Calculated properties

| Formula | Symmetry | System | Functional | Remark | Result |
|---|---|---|---|---|---|
| amorphous InGaZnO_x (In/Ga/Zn molar ratio 2/1/3) | - | 16 O atoms (those within 4 Å of the defect) at an O vacancy holding one H (charge +1; as H on metal; the missing O was bonded to 3 In; nearest metals In at 2.1 Å, In at 2.2 Å, In at 2.6 Å, Ga at 2.7 Å and Ga at 3.2 Å) | r²SCAN | not checked against measurements; a learned potential made the glass; without the cell's charged background, about 0.2 eV higher per unit of positive charge | average initial-state O 1s core-level binding energy shift relative to the same atoms in the defect-free structure 0.15 eV |
| non-crystalline In-Zn oxide of metal composition In:Zn = 1:1 | - | In atom (bonded to 6 O at 2.13 to 2.32 Å), pristine structure from quench run 7 | r2SCAN with semicore states | such values missed their lab check, which had only other elements; a learned potential made the glass | ¹¹⁵In nuclear quadrupole coupling constant (C_Q) -159 MHz |
| rhombohedral perovskite AlLaO3 | - | La monovacancy, total spin moment of 3 μB in the 0 charge state and 2 μB in the -1 charge state | DD-r2SCAN | the spin is unsure; from an extrapolated curve; such values missed their lab check | Franck–Condon relaxation energy in charge state 0 after a vertical transition from charge state -1 1.08 eV; HR factor, q = 0, starting at the q = -1 geometry 30 |
| Si vacancy near the SiO2/SiC (4H) interface on the polar faces, structure model 4 | - | 1.3 Å from the SiO2/4H-SiC(000-1) interface (C face, interface 2), on the SiC side, site bonded to 4 C | r²SCAN | one site in one model; shallow levels aren't counted; the defect moves or rebonds away from this site; includes a wider rearrangement of the stack | stable charge state at the VBM of 4H-SiC 2 e; equilibrium defect charge with E_F aligned to the bottom of the conduction band of 4H-SiC -1 e |
| gas-phase dissociative electron attachment e⁻ + Ru(allyl)Cl(CO) → Ru(allyl)(CO)⁻ + Cl | - | - | CCSD(T)//ωB97X-D3(BJ) | not checked against measurements; some of this molecule's thresholds have a large triples correction; a ground state's spin is unsure | thermochemical threshold E_th(0 K) 2.85 eV |
| monoclinic O2Zr | P2_1/c, no. 14 | Al atom occupying a Zr lattice site next to a F atom occupying an O lattice site, charge +1, spin 1/2, on the O site with 3 Zr at a mean 2.09 Å, about C1 symmetry, nucleus: Zr with 7 O at 2.03 to 2.32 Å, 2.13 Å from the atom with the most spin | HSE | a lower, rearranged state exists; the isotropic part is numerically unsure by about 3 MHz; the isotropic part lacks core polarization | a_iso(⁹¹Zr) 13.8 MHz |
| diamond(111) with 1 ML of H (one on each surface C atom) | - | band of the symmetric N-C stretch of CH3 bonded to N (mixed with the motion of the slab's own bonds; 4 modes per cell) at the reacting site after the step C-H* + Hf(NMe2)4 → C-Hf(NMe2)3* + HNMe2, 0.9 nm² supercell | GGA-PBEsol | the product may have lower forms; less sure, as it couples to atoms that were held | intensity-weighted harmonic frequency ΣI_iω_i/ΣI_i 960 cm^-1 |
| amorphous In-Ga-Zn oxide (In:Ga:Zn = 3:1:2) | - | O atom (bonded to 2 In and 2 Ga; 2.71 Å from the defect) at an O vacancy holding one H (charge +1; as H on metal; the missing O was bonded to 3 In and 1 Ga; nearest metals Ga at 1.9 Å, In at 2.2 Å, In at 2.3 Å, In at 2.7 Å and Zn at 3.0 Å) | HSE06 on r2SCAN geometries | such values missed their lab check; a learned potential made the glass | ¹⁷O QCC (C_Q) 2.54 MHz |